Simulation summary

- hydrogen interstitial (H_i) in a-InGaZnO$_4$ quenched at a rate of 3 K/ps, 168-atom sample no. 7: DFT-r2SCAN (remark: a learned potential made the glass; not checked against measurements; the RPA puts such levels lower in energy) (+1/-1) transition level below the conduction band minimum (most stable site for each charge state, hydride only for charge -1) -0.92 eV, +1/-1 transition level depth below the conduction band edge, from the global-minimum site of each charge state -0.60 eV
- aqueous conversion of [Cu(C2H7NO)(OH)(H2O)2]⁺ (square pyramidal, doublet, ligand bound by 1 alcohol OH and 1 amine N, protonated at coordinated alcohol O) to [Cu(C2H6NO)(H2O)3]⁺ (square pyramidal, doublet, ligand bound by 1 alcohol O and 1 amine N), balanced by liquid water; ligand, in any protonation state: ethanolamine: ωB97M-V/SMD//B3LYP-D4 with no outer waters (remark: not checked against measurements) ΔG° at 25 °C -0.9 kJ mol⁻¹
- dissociation of cyclo[CCCHCHCH]* into cyclo[CCCCHCH]* and H* on Sc/Si-terminated ScSi(010) (c < a < b setting): r2SCAN+rVV10//rev-vdW-DF2 (remark: the same calculation in rev-vdW-DF2 missed its lab check; the barrier may be too low, as DFT didn't follow the whole path) activation energy from the adsorbed reactant 1.43 eV
- surface of amorphous Al$_2$O$_3$, initially clean, with HCl adsorbed at an areal density of 5.4 nm⁻², 1.11 nm² cell: r2SCAN+rVV10 (remark: a rebuilt layer, which a real surface needn't reach; one patch of a glass that a learned potential made) Bader charge state (average net charge) of newly added H attached to 1 O 0.62 e, ⟨d(H–O)⟩ for added H bonded to 1 O 0.976 Å
- CH$_3$CCCCH$_3$* → CH$_3$CCCCH$_2$* + H* on Al/Rh-terminated RhAl(110): optB88-vdW//rev-vdW-DF2 (remark: the same calculation in rev-vdW-DF2 missed its lab check) activation energy from the adsorbed reactant 0.82 eV
- free-standing (101) slab of polar orthorhombic (Pca21) Hf$_{0.5}$Zr$_{0.5}$O$_2$ with 8 cation layers, polar axis c, Hf and Zr in alternate planes, at +1.5% biaxial strain, bare: PBEsol on r2SCAN+rVV10 geometries (remark: not checked against measurements) E$_{bulk}$(parent crystal, same strain) − E$_{bulk}$(monoclinic P21/c, unstrained) 74.0 meV per cation
- F loss from adsorbed MoNF$_3$ to give MoNF$_2$* and F* on β-Mo$_2$N(001) with Mo/N termination: harmonic transition-state theory on r2SCAN+rVV10//rev-vdW-DF2 (remark: the same calculation in rev-vdW-DF2 missed its lab check on barriers) decadic logarithm of the forward rate coefficient in s⁻¹ at 200 °C 3.9, decadic logarithm of the forward rate coefficient in s⁻¹ at 300 °C 5.5, decadic logarithm of the forward rate coefficient in s⁻¹ at 400 °C 6.6, log10 of the reverse reaction rate per site in s⁻¹ at unit coverages and 300 °C 10.1
- GaAs (space group #216), Zr_Ga at the ESF on the (111) plane, charge +1, relative to its site in the bulk on the polar fault's lower-energy side: r2SCAN (VASP) (remark: not checked against measurements; uncertain by about 0.005 eV from the potential step across the fault) relative energy of the site in a cubic-stacked layer 1.2 Å from the fault centre towards the anion-terminated face -0.100 eV, site energy ΔE in a hexagonal (h) stacking environment, 2.0 Å from the centre of the planar defect towards the cation-terminated face -0.088 eV, E$_{site}$ (hexagonal stacking, 4.5 Å from the fault midplane toward the anion face) -0.092 eV, E$_{seg}$ (cubic stacking, 5.3 Å from the fault midplane toward the cation face) -0.089 eV, E$_{seg}$ (cubic stacking, 8.6 Å from the fault midplane toward the cation face) -0.002 eV
- amorphous Ga-Zn oxide (Ga:Zn = 1:1), Zn atom (bonded to 4 O; to 3 O without the defect; 3.50 Å from the defect) at an O vacancy (charge +2; the missing O was bonded to 2 Ga and 1 Zn; nearest metals Ga at 1.9 Å, Ga at 2.0 Å, Zn at 2.2 Å, Zn at 3.1 Å and Ga at 3.2 Å): DFT-r2SCAN (remark: such values missed their lab check; a learned potential made the glass; the sign means little, as η is near 1) ⁶⁷Zn quadrupolar coupling constant C_Q -31.6 MHz, electric field gradient asymmetry parameter 0.96
- the third transition state in the aqueous cleavage of the Si-N bond of Si(OH)3-NHSiH3 (a cluster model of silicon nitride) by OH⁻, 3 further explicit waters, etchant at 1 mol/L, associative path; at this point: Si-N breaks: B3LYP-D4/C-PCM Si–N distance to the leaving group 2.301 Å, unsigned wavenumber of the imaginary mode 112 cm-1
- bare monoclinic HfO2(001), ordered monolayer of the thiol C12H23F3S (R-SH → RS* + H*, R = 12,12,12-trifluorododecyl, H* on a surface anion), 2.53 molecules per nm², 2 per cell: optB88-vdW on rev-vdW-DF2 geometries (remark: not checked against measurements; includes a rearrangement of the surface) SAM formation energy per molecule vs the unfunctionalized surface and gas-phase precursor (negative if exothermic) -2.92 eV
- Ta$_2$N (space group #162), oxygen trapped by the tantalum vacancy, O next to 5 Ta and 2 N: DFT-r2SCAN (remark: rough, from a coarse k-mesh) trace of the relaxation volume tensor -1.6 Å³
- wurtzite ZnO (space group P63mc), Cu on Zn's site: DFT-r2SCAN shortest Cu–O bond length, q = +1 1.92 Å, Cu off-site displacement, q = +1 0.04 Å, shortest Cu–O bond length, q = 0 1.93 Å, Cu off-site displacement, q = 0 0.03 Å, shortest Cu–O bond length, q = -1 1.99 Å, Cu off-site displacement, q = -1 0.18 Å
- Al$_3$Sc (space group #221), L12 structure, in shear on (111) along [11-2], other stresses relaxed: DFT-r2SCAN minimum acoustic wave modulus ρv_min² (17.5% shear strain) 11.3 GPa
- isolated neutral K–Kr atom pair, lowest electronic state found, positive if the Kr end is positive: scalar-relativistic r2SCAN dipole moment with the atoms 0.6 Å apart -0.18 D, dipole moment with the atoms 0.7 Å apart -0.62 D, dipole moment with the atoms 0.8 Å apart -0.48 D, dipole moment with the atoms 0.9 Å apart -0.35 D, dipole moment with the atoms 1 Å apart 0.30 D, dipole moment with the atoms 1.1 Å apart 0.25 D
- gaseous V(NEtMe), name: (ethylmethylamido)vanadium: r2SCAN-D4//ωB97X-D3(BJ) (remark: not checked against measurements) vertical ionisation energy (VIE) 6.17 eV, IE_ad (rearranged cation structure) 5.88 eV, electron affinity at the fixed neutral geometry 0.29 eV, electron affinity (adiabatic) 0.36 eV, VDE of the anion 0.40 eV